freestanding (101)-oriented Hf0.5Zr0.5O2 thin film 8 cation layers thick, cut from the ferroelectric orthorhombic Pca2_1 phase, polarization along c, alternating Hf and Zr planes, 1 O per 37 Å² cell on each surface replaced by 2 Cl each / r²SCAN+rVV10 (remark: not checked against measurements; it may have no barrier to the lower form; only metastable) / mean cation Bader charge in cation layer 7 (counted from the polarization's positive face) 2.67 e / mean cation Bader charge in cation layer 8 (counted from the polarization's positive face) 2.61 e